Dy2O2(CN2) [P-3m1]
functional: HSE06 hybrid DFT
lattice thermal conductivity along a at 300 K by the Boltzmann equation in HSE06: 9.76 W/(m K)
lattice thermal conductivity along b at 300 K by the Boltzmann equation in HSE06: 9.76 W/(m K)
lattice thermal conductivity along c at 300 K by the Boltzmann equation in HSE06: 6.39 W/(m K)
free path beyond which half of the heat is carried at 300 K by the Boltzmann equation in HSE06: 31.1 nm
mean lattice thermal conductivity with one isotope of each element at 300 K by the Boltzmann equation in HSE06: 8.67 W/(m K)
share of the heat-carrying phonons' scattering that is by four-phonon collisions at 300 K by the Boltzmann equation in HSE06: 10.1 %

inverse spinel FeGa2O4 [Imma]
functional: HSE06 hybrid DFT
remark: without scattering by spins
lattice thermal conductivity along a at 300 K by the Boltzmann equation in HSE06: 20.64 W/(m K)
lattice thermal conductivity along b at 300 K by the Boltzmann equation in HSE06: 22.07 W/(m K)
lattice thermal conductivity along c at 300 K by the Boltzmann equation in HSE06: 20.73 W/(m K)
mean lattice thermal conductivity with one isotope of each element at 300 K by the Boltzmann equation in HSE06: 21.30 W/(m K)
lattice thermal conductivity in its best direction at 300 K by the Boltzmann equation in HSE06: 22.07 W/(m K)

Ba2ZnAs2 [Ibam]
functional: HSE06 hybrid DFT
lattice thermal conductivity along a at 300 K by the Boltzmann equation in HSE06: 1.26 W/(m K)
lattice thermal conductivity along b at 300 K by the Boltzmann equation in HSE06: 1.05 W/(m K)
lattice thermal conductivity along c at 300 K by the Boltzmann equation in HSE06: 1.61 W/(m K)
free path beyond which half of the heat is carried at 300 K by the Boltzmann equation in HSE06: 19.9 nm
mean lattice thermal conductivity with one isotope of each element at 300 K by the Boltzmann equation in HSE06: 1.31 W/(m K)
share of the heat-carrying phonons' scattering that is by four-phonon collisions at 300 K by the Boltzmann equation in HSE06: 6.3 %

Ca3CdO4 [Pmmn]
functional: HSE06 hybrid DFT
lattice thermal conductivity along a at 300 K by the Boltzmann equation in HSE06: 23.53 W/(m K)
lattice thermal conductivity along b at 300 K by the Boltzmann equation in HSE06: 9.90 W/(m K)
lattice thermal conductivity along c at 300 K by the Boltzmann equation in HSE06: 8.63 W/(m K)
free path beyond which half of the heat is carried at 300 K by the Boltzmann equation in HSE06: 131.3 nm
mean lattice thermal conductivity with one isotope of each element at 300 K by the Boltzmann equation in HSE06: 14.20 W/(m K)
share of the heat-carrying phonons' scattering that is by four-phonon collisions at 300 K by the Boltzmann equation in HSE06: 7.4 %

margarosanite (Ca2PbSi3O9)
functional: HSE06 hybrid DFT
lattice thermal conductivity along a at 300 K by the Boltzmann equation in HSE06: 1.79 W/(m K)
lattice thermal conductivity along b at 300 K by the Boltzmann equation in HSE06: 1.71 W/(m K)
lattice thermal conductivity along c at 300 K by the Boltzmann equation in HSE06: 1.54 W/(m K)
free path beyond which half of the heat is carried at 300 K by the Boltzmann equation in HSE06: 20.8 nm
mean lattice thermal conductivity with one isotope of each element at 300 K by the Boltzmann equation in HSE06: 1.73 W/(m K)
share of the heat-carrying phonons' scattering that is by four-phonon collisions at 300 K by the Boltzmann equation in HSE06: 8.7 %

Mg2ZnAs2 [P3m1]
functional: HSE06 hybrid DFT
lattice thermal conductivity along a at 300 K by the Boltzmann equation in HSE06: 1.99 W/(m K)
lattice thermal conductivity along b at 300 K by the Boltzmann equation in HSE06: 1.99 W/(m K)
lattice thermal conductivity along c at 300 K by the Boltzmann equation in HSE06: 1.21 W/(m K)
free path beyond which half of the heat is carried at 300 K by the Boltzmann equation in HSE06: 7.7 nm
mean lattice thermal conductivity with one isotope of each element at 300 K by the Boltzmann equation in HSE06: 1.75 W/(m K)
share of the heat-carrying phonons' scattering that is by four-phonon collisions at 300 K by the Boltzmann equation in HSE06: 11.9 %

Bi10Te3 [R-3m]
functional: HSE06+D3
remark: without scattering by electrons; metallic, and in good metals electrons carry most of the heat; the lattice part leaves out scattering by electrons, so may be too high
lattice thermal conductivity along a at 300 K by the Boltzmann equation in HSE06: 2.50 W/(m K)
lattice thermal conductivity along b at 300 K by the Boltzmann equation in HSE06: 2.50 W/(m K)
lattice thermal conductivity along c at 300 K by the Boltzmann equation in HSE06: 1.83 W/(m K)
lattice thermal conductivity in its best direction at 300 K by the Boltzmann equation in HSE06: 2.50 W/(m K)
mean lattice thermal conductivity with one isotope of each element at 300 K by the Boltzmann equation in HSE06: 2.28 W/(m K)

Ca2AsI [R-3m]
functional: HSE06 hybrid DFT
lattice thermal conductivity along a at 300 K by the Boltzmann equation in HSE06: 2.11 W/(m K)
lattice thermal conductivity along b at 300 K by the Boltzmann equation in HSE06: 2.11 W/(m K)
lattice thermal conductivity along c at 300 K by the Boltzmann equation in HSE06: 1.02 W/(m K)
free path beyond which half of the heat is carried at 300 K by the Boltzmann equation in HSE06: 6.0 nm
mean lattice thermal conductivity with one isotope of each element at 300 K by the Boltzmann equation in HSE06: 1.76 W/(m K)
share of the heat-carrying phonons' scattering that is by four-phonon collisions at 300 K by the Boltzmann equation in HSE06: 19.0 %

Cu2CdSnSe3S [Cm]
functional: HSE06 hybrid DFT
lattice thermal conductivity along a at 300 K by the Boltzmann equation in HSE06: 5.38 W/(m K)
lattice thermal conductivity along b at 300 K by the Boltzmann equation in HSE06: 4.93 W/(m K)
lattice thermal conductivity along c at 300 K by the Boltzmann equation in HSE06: 5.08 W/(m K)
free path beyond which half of the heat is carried at 300 K by the Boltzmann equation in HSE06: 252.9 nm
mean lattice thermal conductivity with one isotope of each element at 300 K by the Boltzmann equation in HSE06: 5.02 W/(m K)
share of the heat-carrying phonons' scattering that is by four-phonon collisions at 300 K by the Boltzmann equation in HSE06: 17.2 %

ZrVO4 [P2/c]
functional: HSE06 hybrid DFT
remark: without scattering by spins
lattice thermal conductivity along a at 300 K by the Boltzmann equation in HSE06: 8.98 W/(m K)
lattice thermal conductivity along b at 300 K by the Boltzmann equation in HSE06: 5.75 W/(m K)
lattice thermal conductivity along c at 300 K by the Boltzmann equation in HSE06: 10.05 W/(m K)
mean lattice thermal conductivity with one isotope of each element at 300 K by the Boltzmann equation in HSE06: 8.35 W/(m K)
lattice thermal conductivity in its best direction at 300 K by the Boltzmann equation in HSE06: 10.23 W/(m K)

Lu2GeO5 [C2/c]
functional: HSE06 hybrid DFT
lattice thermal conductivity along a at 300 K by the Boltzmann equation in HSE06: 3.70 W/(m K)
lattice thermal conductivity along b at 300 K by the Boltzmann equation in HSE06: 3.08 W/(m K)
lattice thermal conductivity along c at 300 K by the Boltzmann equation in HSE06: 2.98 W/(m K)
free path beyond which half of the heat is carried at 300 K by the Boltzmann equation in HSE06: 46.3 nm
mean lattice thermal conductivity with one isotope of each element at 300 K by the Boltzmann equation in HSE06: 3.15 W/(m K)
share of the heat-carrying phonons' scattering that is by four-phonon collisions at 300 K by the Boltzmann equation in HSE06: 5.7 %

Y6UO12 [R-3]
functional: HSE06 hybrid DFT
lattice thermal conductivity along a at 300 K by the Boltzmann equation in HSE06: 4.40 W/(m K)
lattice thermal conductivity along b at 300 K by the Boltzmann equation in HSE06: 4.40 W/(m K)
lattice thermal conductivity along c at 300 K by the Boltzmann equation in HSE06: 5.47 W/(m K)
free path beyond which half of the heat is carried at 300 K by the Boltzmann equation in HSE06: 44.9 nm
mean lattice thermal conductivity with one isotope of each element at 300 K by the Boltzmann equation in HSE06: 4.76 W/(m K)
share of the heat-carrying phonons' scattering that is by four-phonon collisions at 300 K by the Boltzmann equation in HSE06: 13.0 %

V4O5F7 [P1]
functional: HSE06 hybrid DFT
remark: without scattering by spins
lattice thermal conductivity along a at 300 K by the Boltzmann equation in HSE06: 4.53 W/(m K)
lattice thermal conductivity along b at 300 K by the Boltzmann equation in HSE06: 4.81 W/(m K)
lattice thermal conductivity along c at 300 K by the Boltzmann equation in HSE06: 3.62 W/(m K)
mean lattice thermal conductivity with one isotope of each element at 300 K by the Boltzmann equation in HSE06: 4.40 W/(m K)
lattice thermal conductivity in its best direction at 300 K by the Boltzmann equation in HSE06: 5.25 W/(m K)

MgGa2SiN4 [I-42m]
functional: HSE06 hybrid DFT
lattice thermal conductivity along a at 300 K by the Boltzmann equation in HSE06: 90.14 W/(m K)
lattice thermal conductivity along b at 300 K by the Boltzmann equation in HSE06: 90.14 W/(m K)
lattice thermal conductivity along c at 300 K by the Boltzmann equation in HSE06: 81.98 W/(m K)
free path beyond which half of the heat is carried at 300 K by the Boltzmann equation in HSE06: 284.7 nm
mean lattice thermal conductivity with one isotope of each element at 300 K by the Boltzmann equation in HSE06: 93.40 W/(m K)
share of the heat-carrying phonons' scattering that is by four-phonon collisions at 300 K by the Boltzmann equation in HSE06: 2.0 %

LaBO3 [Pnma]
functional: HSE06 hybrid DFT
lattice thermal conductivity along a at 300 K by the Boltzmann equation in HSE06: 3.20 W/(m K)
lattice thermal conductivity along b at 300 K by the Boltzmann equation in HSE06: 3.13 W/(m K)
lattice thermal conductivity along c at 300 K by the Boltzmann equation in HSE06: 3.14 W/(m K)
free path beyond which half of the heat is carried at 300 K by the Boltzmann equation in HSE06: 13.7 nm
mean lattice thermal conductivity with one isotope of each element at 300 K by the Boltzmann equation in HSE06: 3.48 W/(m K)
share of the heat-carrying phonons' scattering that is by four-phonon collisions at 300 K by the Boltzmann equation in HSE06: 8.3 %

Ba3Ta4O12 [Im-3m]
functional: HSE06 hybrid DFT
remark: without scattering by electrons; metallic, and in good metals electrons carry most of the heat; the lattice part leaves out scattering by electrons, so may be too high
lattice thermal conductivity along a at 300 K by the Boltzmann equation in HSE06: 11.91 W/(m K)
lattice thermal conductivity along b at 300 K by the Boltzmann equation in HSE06: 11.91 W/(m K)
lattice thermal conductivity along c at 300 K by the Boltzmann equation in HSE06: 11.91 W/(m K)
mean lattice thermal conductivity with one isotope of each element at 300 K by the Boltzmann equation in HSE06: 11.96 W/(m K)
lattice thermal conductivity in its best direction at 300 K by the Boltzmann equation in HSE06: 11.91 W/(m K)